Task: estimate the HISS result for the nitrogen vacancy with an added sulfur atom near the interface of Si$_3$N$_4$ deposited on the polar faces of GaN (interface 1, GaN (0001) (Ga face)/amorphous Si$_3$N$_4$, d = 1.2 Å into the Si$_3$N$_4$) (remark: one site in one model; not checked against measurements).
Answer: binding energy (positive if bound) relative to a free S atom (charge +1 before and after) 5.69 eV, binding energy (positive if bound) relative to a free S atom (Fermi level at the VBM of GaN) 3.18 eV, binding energy (positive if bound) relative to a free S atom (Fermi level at mid-gap of GaN) 5.69 eV and binding energy (positive if bound) relative to a free S atom (Fermi level at the CBM of GaN) 4.08 eV